Calculated properties

crystal, case, functional, remark, result
clean Cu(111), "ordered monolayer of the carboxylic acid C13H26O2 (R-COOH → RCOO* + ½ H2, R = dodecyl)", optB88-vdW on rev-vdW-DF2 geometries, this kind of calculation missed its lab check, SAM packing density with the lowest energy per adsorbate (3.64 vs 4.55 vs 5.21) 4.55 molecules/nm²
clean monoclinic HfO₂(001), "ordered monolayer of the thiol C4H10S (R-SH → RS* + H*, R = butyl, H* on a surface anion)", BEEF-vdW on rev-vdW-DF2 geometries, this kind of calculation missed its lab check, most favorable packing density by energy per molecule (2.53 or 3.79) 2.53 molecules/nm²